substitutional Cl at the O site in a-InGaZnO with In:Ga:Zn = 5:1:6, at an O site originally bonded to Ga at 1.87 Å, Zn at 2.02 Å, Zn at 2.10 Å, Zn at 2.14 Å | HSE06 (relaxed in HSE06) (remark: a learned potential made the glass; not checked against measurements; one site in one model; may include the glass's own relaxation) | transition level below conduction band (+1/-1) -0.82 eV
atomic N adsorbate on the Al3Ti(110) surface with Al termination | rev-vdW-DF2 | net Bader charge on the adsorbate -2.00 e | work function change on adsorption (one adsorbate per 1.4 nm²) -0.04 eV | highest harmonic wavenumber of the adsorbate 582 cm-1
COS adsorbed on OH-terminated amorphous SiO2 (4.1 OH nm⁻²), coverage 0.69 per nm², intact | HSE06-D3//r2SCAN+rVV10 (remark: the same calculation in r2SCAN+rVV10 missed its lab check; one small patch, and a learned potential made the glass; the surface is metastable, as it has a lower form) | adsorption energy (negative if bound) -0.53 eV
reaction of liquid water with Ge(SiH3)(OH)2-H (a cluster model of SiGe) that breaks the Ge-H bond, 3 further explicit waters, in pure water, associative path | LC-ωPBE-D3(BJ)/SMD//B3LYP-D4 (remark: this method missed its lab check; ωB97M-V's barriers for Ge and SiGe are far above those from measured etch rates) | Gibbs energy barrier at 25 °C (largest rise from the reactants or any minimum reached first) 145.3 kJ/mol | log10 of the Eyring rate per bond in s⁻¹ (25 °C, in pure water) -12.7
Mn at the Σ9 (221)[1-10] symmetric tilt grain boundary in fcc Cu, substituting for Cu, 2.61 solute atoms per nm² | r2SCAN + Landauer transport (remark: this method missed its lab check on pure metals' clean boundaries; the functionals differ widely on the added resistance; what a magnetic solute adds depends strongly on the functional; may not be converged) | specific resistance added to the clean boundary's 0.029 fΩ m² | specific resistance 0.279 fΩ m² | mean electron reflection probability 24.1 % | Landauer conductance per area 0.8650 ×10¹⁵ S/m²
Al(CH3)Cl2 adsorbed on Ru(0001) | RPBE//rev-vdW-DF2 (remark: the same calculation in rev-vdW-DF2 missed its lab check on binding energies; a bond is so stretched that an adsorbate may be little more than its pieces; some starts fell apart, so it may be short-lived) | harmonic free energy of adsorption at 10 Pa (200 °C) 0.27 eV | harmonic free energy of adsorption at 10 Pa (300 °C) 0.53 eV | harmonic free energy of adsorption at 10 Pa (400 °C) 0.78 eV
CO2 on the unpassivated (111) face of bixbyite-phase In2O3, coverage 0.56 per nm², intact | rev-vdW-DF2//r2SCAN+rVV10 | adsorption energy (negative if bound) -0.50 eV
amorphous Si3N4 with NH2 and NH surface densities of 4.3 and 4.3 nm⁻², respectively, C atom (bonded to H and 2 C; one of 3 alike) of intact adsorbed pyridine, coverage 0.86 per nm² | HSE06 ΔSCF on r2SCAN+rVV10 geometries (remark: not checked against measurements; one small patch, and a learned potential made the glass; the surface is metastable, as it has a lower form; less sure, as electrons probably drifted into a level that the hole pulls down) | core-level C 1s binding-energy shift (relative to C bonded to H and 2 C in gaseous pyridine, 1.39 and 1.39 Å from its heavy neighbours) -0.85 eV
N2 on clean Ti(0001), coverage 0.84 per nm², intact | rev-vdW-DF2 (remark: the same calculation in r2SCAN+rVV10 missed its lab check; the program warned about an electronic state) | adsorption energy (negative if bound) -3.90 eV
gas-phase ion-pair formation e⁻ + Ir(MeCp)(C2H4)2 → Ir(C2H4)2⁺ + MeCp⁻ + e⁻ | B2GP-PLYP-D3(BJ)//ωB97X-D3(BJ) (remark: not checked against measurements; a ground state's spin is unsure) | thermochemical threshold energy at 0 K 9.82 eV
incorporated water (one molecule, as H2O or two hydroxyls) in amorphous In-Ga-Zn-O with [In]:[Ga]:[Zn] = 2:1:2, at a site beside a void where it rests at charge 0 as two hydroxyls, with O bonded to Zn at 2.09 Å, In at 2.25 Å, In at 2.29 Å, and O bonded to Zn at 1.95 Å, In at 2.30 Å, Fermi level at the conduction band minimum, against water vapour | HSE06 (remark: a learned potential made the glass; not checked against measurements, and a related check on crystals missed; without dispersion; one site in one model) | formation energy (charge 0) -1.14 eV
c-Si (Fd-3m) at a substitutional Te doping level of 9.2×10²⁰ cm⁻³ (atomic fraction 1.85%), periodic array of neutral dopants, at the undoped r2SCAN lattice, no spin-orbit coupling | LAK on r2SCAN geometries (remark: the same calculation in HSE06 missed its lab check) | theoretical change in the band gap (undoped host with as many electrons in jellium) -0.011 eV | optical effective mass (undoped host with as many electrons in jellium) 0.389 m_e | unscreened plasma energy (undoped host with as many electrons in jellium) 2.55 eV
gas-phase dissociative electron attachment e⁻ + Mo(CNMe) → Mo + CNMe⁻ (as loosely held pieces), CNMe: methyl isocyanide | PBE0-D3(BJ)//ωB97X-D3(BJ) (remark: not checked against measurements; a ground state's spin is unsure) | thermochemical threshold energy at 0 K 1.11 eV
the reaction C2H5* → CH3* + CH2* on Si-terminated ZrSi2(021) (axes c < a < b) | optB88-vdW//rev-vdW-DF2 (remark: the same calculation in rev-vdW-DF2 missed its lab check) | activation barrier from the adsorbed reactant 2.24 eV
FeSi-type ruthenium monosilicide, F interstitial (F_i) | r2SCAN with HSE06 band edges (remark: an unsure finite-size correction; a level near a band edge may be too shallow; a lower state may be missing; spin-orbit coupling matters here, and is left out; may be too deep; only probably shallow; this method missed its lab check) | transition level above valence band (+1/0) 0.62 eV | transition level below conduction band (+1/0) 0.12 eV
[Co(C3H4N2)2(H2O)4]²⁺ complex in water, octahedral, quartet, ligand bound by 2 ring N, protonated at ring N ×2; ligand, in any protonation state: pyrazole | B3LYP-D4/C-PCM with no outer waters | O-H bond length of the most positive H 0.971 Å | zero-point energy 640.9 kJ/mol | coordination number of Co 6
[TaF(OH)5]⁻(aq), octahedral, singlet | B3LYP-D4/C-PCM with no outer waters | bond length from Ta to F 1.981 Å | shortest bond length from Ta to hydroxide 1.974 Å | longest bond length from Ta to hydroxide 2.024 Å
gas-phase encounter complex of C6H5NH2 and Si(OCH3)(OSiH3)3 leading to Si(OH)(OSiH3)3 and C6H5NHCH3, singlet; second reactant: a molecular model of a methoxy group; surface modeled: silica | PBE0-D3(BJ)//ωB97X-D3(BJ) (remark: not checked against measurements) | enthalpy at 298 K relative to the separated reactants -31.9 kJ/mol
sinoite (disilicon dinitride oxide), B at the Si position (B_Si), charge 0, spin 1/2, about C1 symmetry, nucleus: O with 2 Si at 1.62 to 1.64 Å, 2.77 Å from the atom with the most spin | HSE06 | principal ¹⁷O hyperfine value (smallest in size) 0.48 MHz | principal ¹⁷O hyperfine value (middle in size) 0.56 MHz | principal ¹⁷O hyperfine value (largest in size) -11.8 MHz | core-polarization part of the isotropic ¹⁷O hyperfine coupling 3.18 MHz
the reaction Al(CH3)ClF* → Al(CH3)F* + Cl* on Al-terminated Al3Ta(110) | harmonic transition-state theory on rev-vdW-DF2 (remark: this method missed its lab check on barriers) | log10 of the forward rate constant in s⁻¹ (200 °C) 6.6 | log10 of the forward rate constant in s⁻¹ (300 °C) 7.6 | log10 of the forward rate constant in s⁻¹ (400 °C) 8.3 | log10 of the backward rate constant in s⁻¹ (300 °C, per site at unit coverages) 11.6 | log10 of the reaction probability per collision from the gas (300 °C) 0.0
clean (100) surface of TiN, reaction RuCp2 → C10H9Ru* + H* (by C-H scission, with the H going to the surface's N; RuCp2 = bis(cyclopentadienyl)ruthenium) at a full inhibitor layer of aniline (bound by aniline → C6H6N* + ½ H2; 4.5 per nm²), 1.78 nm² cell | r2SCAN+rVV10 (remark: not checked against measurements; from a constrained structure, not a true saddle) | transition-state energy (relative to the separated reactants) 4.26 eV | shift of the transition-state energy by the inhibitor (inhibited less uninhibited surface, each at its best site) 4.03 eV
amorphous In-Ga oxide (In:Ga = 1:1), In atom (bonded to 5 O; 3.51 Å from the defect) at an O vacancy holding one H (charge -1; as H on metal; the missing O was bonded to 4 In; nearest metals In at 2.1 Å, In at 2.3 Å, In at 2.3 Å, In at 2.6 Å and Ga at 3.1 Å) | LAK on r2SCAN geometries (remark: such values missed their lab check, which had only other elements; a learned potential made the glass; it may ionize in a larger cell; metals trap two of the electrons, and in HSE06 such forms are almost never as stable as charge +1) | quadrupole coupling C_Q of ¹¹⁵In -185 MHz
reactant complex of the gas-phase reaction Mo(cyclo[CH2CHCHCHCHCHCH])(CO)2 + cyclo[NHSiH2NHSiH2] → MoH(cyclo[CH2CHCHCHCHCHCH])(cyclo[NSiH2NHSiH2])(CO)2, singlet; second reactant: a molecular model of a silazane ring of two Si; surface modeled: silicon nitride | ωB97M-V//ωB97X-D3(BJ) (remark: not checked against measurements; a structure keeps a stray imaginary mode) | enthalpy at 298 K relative to the separated reactants -118.1 kJ/mol
NH3 adsorbed on bare bixbyite Y2O3(111), coverage 0.52 per nm², intact | r2SCAN+rVV10 | adsorption energy (negative if bound) -0.99 eV
layered hexagonal AlN doped with 16.7 cat% In, held flat, clamped to the wurtzite phase's (0001) plane at -2% biaxial strain, one quasi-random Al40In8N48 cell | LDA (remark: not checked against measurements) | energy relative to the wurtzite film 652.5 meV per formula unit
YNiB4 (I4/mmm) | r2SCAN | lattice constant a 7.511 Å | lattice constant c 8.507 Å; vs experiment: a = 7.535, c = 8.526 Å (298 K)
gas-phase dissociative ionization e⁻ + ZnHMe → ZnH + CH3⁺ + 2 e⁻ | ωB97M-V//ωB97X-D3(BJ) (remark: not checked against measurements) | thermochemical threshold energy at 0 K 12.89 eV
surface reaction COH_ads → OH_ads + C_ads on Si-terminated MoSi2(112) in the tetragonal phase | RPBE//rev-vdW-DF2 (remark: not checked against measurements; the surface itself rearranges) | reaction energy (each species adsorbed separately) -0.94 eV
hafnium oxide (HfO2) (Pca2_1), vacancy on the O sublattice (V_O), charge -1, spin 1/2, on the O site with 4 Hf at a mean 2.18 Å, about C1 symmetry, nucleus: Hf with 6 O at 2.10 to 2.22 Å, 3.31 Å from the atom with the most spin | DD-PBE0 on HSE06 geometries (remark: the electron may be partly the host's own) | net spin on the atom (in its Voronoi cell) 0.172 electrons
gaseous boron tribromide (BBr3), B atom (bonded to 3 Br), isolated molecule | r2SCAN on r2SCAN+rVV10 geometries | Bader charge of B (ground state) 1.73 e | Bader charge of B (with the core hole, counting its charge) 0.07 e
isolated Lu⁰–Ir⁰ atom pair, lowest electronic state found, head-on collision, by centre-of-mass energy | scalar-relativistic MP2 (remark: not checked against measurements; less sure, as one determinant describes the pair poorly) | distance of closest approach (at 300 eV) 0.976 Å
gas-phase electron-impact dissociative ionization e + SiF2ClI → SiF2Cl⁺ + I + 2e | B2GP-PLYP-D3(BJ)//ωB97X-D3(BJ) (remark: not checked against measurements) | thermochemical threshold energy at 0 K 11.80 eV